Zn5NiTi2 (space group I4/mmm), -0.5% biaxial strain parallel to (110) by r2SCAN meta-GGA => strain normal to the (110) plane 0.666 %
Al3NiCo2 (space group P3m1) by SevenNet-0 (machine-learned potential) => shear modulus (Hill average) 41.63 GPa, Young's modulus (Hill average) 113.1 GPa, elastic constant C11 201.7 GPa, elastic constant C12 119.3 GPa, elastic constant C13 85.17 GPa, elastic constant C33 219.9 GPa
Al2LuLaO6 (space group R32) by r²SCAN0 => calculated band gap 7.83 eV
InIr7 (space group Fm-3m) by DFT-LDA (remark: doubtful: it includes the strain energy of another functional's geometry) => energy of formation 0.07 eV/atom
NbTa2N3 (space group P-6), -0.75% biaxial strain parallel to (0001) by r2SCAN meta-GGA => strain normal to the (0001) plane 0.384 %
C5H10N2O5 (space group C2/c), under 1 GPa by rVV10 (remark: doubtful) => hole mass (harmonic mean over directions) 8.377 m_e
Ta2Mo2S3Te5 (space group P3m1), same cell size and shape as Mo2V2S3Te5 by HSE06 hybrid DFT => calculated band gap 0.00 eV
HgBeSi2N4 (space group C222) by r2SCAN meta-GGA => density of states within about 0.2 eV of the Fermi level 0.173 states/eV per atom
Pt2Tl3 (space group P-3m1) by HSE12s => calculated band gap 0.00 eV
Mg2Be3SSe4 (space group R3m) by r2SCAN meta-GGA => volume 20.0 Å³/atom
VNb3As4Te4 (space group C2), under 2 GPa by DFT (PBEsol) => density of states within about 0.4 eV of the Fermi level 0.749 states/eV per atom, largest spin moment on one atom 0.000 μB
VLiKF6 (space group P312) by PBEsol+DMFT => largest lasting moment of a d shell in the paramagnet 0.978 μB, largest instantaneous moment of a d shell 1.384 μB